{"formula": "m-hafnium oxide", "case": "lithium–lanthanum defect pair (Li_i–La_Hf), lowest-energy configuration for each charge state", "xc": "DD-r2SCAN", "remark": "the supercell may bias an open shell's anisotropy; not checked against measurements", "linear strain dependence of the formation energy under in-plane biaxial tension on (001), defect charge +2, Fermi level pinned at the valence band edge [meV/%]": -264, "formation energy change per unit tensile strain under [100] uniaxial stress, q = +2, EF at the valence band maximum [meV/%]": -7}
{"formula": "(101) face of α-cristobalite SiO2 bearing 2.4 –OSi(CH3)3 and 2.4 –OH groups per square nanometer", "case": "band of the umbrella of CH3 bonded to Si (5 modes per cell) at the reacting site after the step O-H* + SiMe3(NMe2) → O-SiMe3* + HNMe2, slab model with a cell area of 1.6 nm²", "xc": "r2SCAN+rVV10", "remark": "not checked against measurements; one of several forms of this termination; the product may have lower forms", "infrared band strength per cell for out-of-plane polarisation [km/mol]": 22}
{"formula": "the reaction Co(CO)4* + O* → Co(CO)3* + CO2* on Co(0001)", "xc": "rev-vdW-DF2", "remark": "this method missed its lab check; a ligand is bound by another atom than usual; a lower path, on which other bonds change too, may exist; only an estimate, as no saddle converged", "reaction barrier referenced to the separately adsorbed reactants [eV]": 2.11}
{"formula": "H2* + F* → HF* + H* on Ru(0001) predosed to 11.8 F per nm²", "case": "periodic surface cell of 1.02 square nanometres", "xc": "r2SCAN+rVV10//rev-vdW-DF2", "remark": "the same calculation in rev-vdW-DF2 missed its lab check on clean surfaces' barriers; an adsorbed state may be short-lived", "reverse barrier referenced to the products adsorbed separately [eV]": 1.58}